Simulation summary

C49 hafnium disilicide in Cmcm, No. 63 | r2SCAN | formation enthalpy -0.56 eV per atom
orthorhombic CdCl$_{2}$IK in Cmcm, No. 63 | r2SCAN+rVV10 | formation enthalpy -1.53 eV per atom
triclinic C$_{20}$H$_{20}$Cl$_{2}$CoN$_{4}$O$_{10}$ in P$\bar{1}$, No. 2 | r2SCAN+rVV10 | formation enthalpy -0.16 eV per atom
tetragonal CoP$_{2}$SrV in I$\bar{4}$m2, No. 119 | r2SCAN | formation enthalpy -0.91 eV per atom
monoclinic Ba$_{12}$Pd$_{5}$Pt in C2/m, No. 12 | r2SCAN+rVV10 | formation enthalpy -0.46 eV per atom
monoclinic F$_{6}$IrRb$_{3}$ in C2/m, No. 12 | r2SCAN | formation enthalpy -2.49 eV per atom
orthorhombic thorium tritelluride in Cmcm, No. 63 | r2SCAN+rVV10 | formation enthalpy -1.13 eV per atom
orthorhombic Ga$_{2}$K$_{3}$Sb$_{2}$ in Immm, No. 71 | r2SCAN+rVV10 | formation enthalpy -0.49 eV per atom